crystal  symmetry  method  result
MnRuRhSb  F-43m, #216  r2SCAN+SOC  μ_orb of Mn (spins ∥ a) 0.018 Bohr magnetons; μ_orb of Ru (spins ∥ a) -0.014 Bohr magnetons; μ_orb of Rh (spins ∥ a) 0.017 Bohr magnetons
Rb2La2CeO6  C2/m  DFT (r2SCAN)  energy spacing of the two uppermost valence bands 0.00 eV
Pd2Cu2Sb  R-3m  DFT (r2SCAN)  magnitude of CQ(Cu) 16.6 MHz; highest ν_NQR(Cu) 8.28 MHz; zz component of the Sb electric-field-gradient tensor in its principal axis system 7.31 ×10²¹ V/m²; ηQ(Sb) 0.00; magnitude of CQ(Sb) 96.0 MHz; highest ν_NQR(Sb) 28.8 MHz
Pb2YAlS5  Cmc21, #36  DFT (r2SCAN)  zz component of the Y electric-field-gradient tensor in its principal axis system 2.37 ×10²¹ V/m²; ηQ(Y) 0.04; zz component of the Al electric-field-gradient tensor in its principal axis system -1.63 ×10²¹ V/m²; ηQ(Al) 0.38; magnitude of CQ(Al) 5.77 MHz; highest ν_NQR(Al) 1.68 MHz
Sr3InGaSi2  Imm2, #44  DFT (r2SCAN)  worst-axis resistivity scaling figure of merit ρ0 × λ 298 ×10⁻¹⁶ Ω m²
Y5PTe4  I4/mmm  hybrid DFT (HSE06)  computed Eg (with SOC) 0.00 eV
CaRh2In9  P6/mmm, #191  DFT (r2SCAN)  ωp 3.57 eV; Fermi velocity vF (rms) 5.98 ×10⁵ m/s; ρλ 26.0 ×10⁻¹⁶ Ω m²; lowest Drude plasma frequency 3.41 eV; largest principal plasma frequency 3.87 eV; ρ0λ along the best axis 23.2 ×10⁻¹⁶ Ω m²
Sr2MgSbO6  R-3, #148  hybrid DFT (HSE06)  computed energy band gap 0.00 eV